formula, symmetry, case, measured, method, remark, calculated band gap [eV]
HfAuIn, Cmcm, "(001) surface, 5.1 Å film", -, r2SCAN+SOC, -, 0.00
YPt2In, -, "(010) film, about 9 Å thick (on the ordered crystal's own axes), with Al for the outermost In", -, HSE06 hybrid DFT, -, 0.00
Ba3Pd3Cu, -, "(001) film, about 15 Å thick (on the ordered crystal's own axes), with Au for the outermost Pd", -, GGA-PBEsol, -, 0.00
KSr2BiO5, Immm, -, -, GW (G₀W₀@HSE06), -, 3.82
Ag5Cu4, P-3m1, "(10-11) slab, 9.5 Å film", -, HSE06 hybrid DFT, -, 0.00
SrCaAuAl, Amm2, "(110) slab, 6.2 Å film", -, HSE06 hybrid DFT, -, 0.00
KYbS2, -, "(11-20) film, about 8 Å thick, with Cs for the outermost K", -, HSEsol, 4f levels left out, 3.26
Ca3RhCu, Pmmn, "(001) slab, 19.4 Å film", -, HSE06 hybrid DFT, -, 0.00
TiCoNi2Al2, Cmmm, "(010) slab, 12.4 Å film", -, HISS, -, 0.00
Hf4NiGe, I422, "(100) slab, 9.7 Å film", -, HSE06 hybrid DFT, -, 0.00
LaYNiCu, Amm2, "(010) slab, 3.8 Å film", -, PBEsol+DMFT, -, 0.00
GeS2, Fdd2, "(010) slab, 15.0 Å film", bulk GeS2 (phase not stated): band gap 3.4 eV, HSE06 hybrid DFT, -, 2.73
ZrSnS4, C2/c, "sheet, 1 layer", -, HSE06+D3, -, 1.90
Sc3GeS2, P-3m1, "(11-20) slab, 5.6 Å film", -, HSE06 hybrid DFT, -, 0.00
PbF3, Fm-3m, "(001) slab, 4.5 Å film", -, HSE06 hybrid DFT, -, 4.52
Be2Hf, P6/mmm, -, -, MS0, -, 0.00
CoSBr, C2/m, "sheet, 1 layer", -, PBEsol+DMFT, -, 0.74
Pb4CdSeS2Te2, C2/m, -, -, r2SCAN meta-GGA, -, 0.93
Sn5CdTeSe5, Cm, -, -, HSE06 hybrid DFT, "doubtful: the cells may differ in a second way, such as a distortion that only some of them made, so their differences needn't come from the stated change", 0.70
NiPdAu4Sn8, C2/m, -, -, r2SCAN meta-GGA, -, 0.00
BeZnTeSe, Pmc2_1, -, -, HSE06 hybrid DFT, -, 2.50
FeSi, -, "(110) film, about 14 Å thick", -, HSE06 hybrid DFT, -, 0.00
ordered Ba0.5Sr0.5CdSbBr, P2/m, -, -, HSE06 hybrid DFT, -, 0.89
SrMgAu5, I-4m2, -, -, HSE12, -, 0.00